Computed values

According to r2SCAN+rVV10, Hg₂UCl₅ in I4/mmm has a density of electronic states at ε<sub>F</sub> of 0.19 per eV per atom.
According to r²SCAN, PdAg<sub>5</sub>Au<sub>6</sub> in C2/m has a bulk resistivity times mean free path along the axis where the product is largest of 12.3 ×10⁻¹⁶ Ω m².
According to r²SCAN, CaAg<sub>2</sub>AlS<sub>4</sub> in I-42m has a reflectance trough wavelength of 740 nm and a dip reflectance of 13 %.
According to r²SCAN, Sr(OH)At in Pnma has an At-site V<sub>zz</sub> of 6.66 ×10²¹ V/m² and an At quadrupolar asymmetry parameter η<sub>Q</sub> of 0.32.
At the r²SCAN level, Mo<sub>2</sub>Rh<sub>9</sub>Cu in P4/mmm shows a Mo 4d orbital occupancy per atom of 5.0, a normalized first moment of the occupied Mo 4d projected density of states about E<sub>F</sub> of -3.45 eV, a Rh 4d orbital occupancy per atom of 8.2, a normalized first moment of the occupied Rh 4d projected density of states about E<sub>F</sub> of -3.11 eV, a Cu 3d orbital occupancy per atom of 9.7 and a normalized first moment of the occupied Cu 3d projected density of states about E<sub>F</sub> of -2.58 eV.
According to r2SCAN+rVV10, GaOBr in Pca2<sub>1</sub> has a valence band DOS mass of 3.0 mₑ, a hole effective density of states (Nv) at 300 K of 1.3e+20 per cm³ and an energy offset between the first and second valence bands of 0.06 eV.
According to r²SCAN, Sr<sub>2</sub>CdReO<sub>6</sub> in C2/m has a closest Re–O contact distance of 1.87 Å, a closest Cd–O contact distance of 2.24 Å and a closest Sr–O contact distance of 2.52 Å.
According to r2SCAN+U, Fe<sub>3</sub>CrSb<sub>2</sub>(PO<sub>4</sub>)<sub>6</sub> in R3 has a μ_Cr of -2.44 μ_B.
According to r2SCAN shifted to the HSE06 gap, Mg<sub>3</sub>NpN<sub>4</sub> in I4/mmm has a long-wavelength refractive index of 2.60, an electronic part of the relative permittivity (ε<sub>el</sub>) of 6.75, a refractive index at a wavelength of 589 nm of 2.77, a long-wavelength birefringence of 0.057, an optical anisotropy Δn (589 nm) of 0.007 and a lowest photon energy with direct absorption coefficient α<sub>dir</sub> ≥ 1 μm⁻¹ of 3.02 eV.
At the HSE level, ZnCoGeO<sub>4</sub> in P4<sub>1</sub>22 shows a magnitude of the largest Co magnetic moment within atomic spheres of 2.60 μ_B.
According to r²SCAN, VMoB in Pnma has a CIE 1976 lightness of 79, an a* of 1, a CIELAB yellow-blue coordinate b* of 3 and a colour coordinate C* (CIELAB) of 3.
At the r2SCAN+rVV10 level, Sr<sub>3</sub>In<sub>2</sub>As<sub>4</sub> in C2/m shows an electron effective mass m* of 0.33 mₑ.
At the r2SCAN shifted to the HSE06 gap level, MgTiRhGa in F-43m shows a long-wavelength refractive index of 4.45, an electronic part of the relative permittivity (ε<sub>el</sub>) of 19.8, a refractive index at a wavelength of 589 nm of 7.78, a lowest photon energy with direct absorption coefficient α<sub>dir</sub> ≥ 1 μm⁻¹ of 1.86 eV, a calculated E<sub>onset</sub> − E<sub>g</sub> of 0.73 eV and a lowest photon energy with direct absorption coefficient α<sub>dir</sub> ≥ 10 μm⁻¹ of 1.94 eV.
According to r2SCAN+rVV10, Cs<sub>2</sub>MnTe<sub>2</sub> in Ibam has an energy separation to the next valence band of the same spin of 0.05 eV.
According to r²SCAN, Co<sub>2</sub>IrSi in F-43m has a magnitude of the Ir spin magnetic moment with spin-orbit coupling of 0.26 μ_B and a spin contribution to the total magnetic moment with SOC of 3.24 μB per formula unit.
At the r²SCAN level, Au2MnSn in P4/mmm shows an incompressibility of 101 GPa.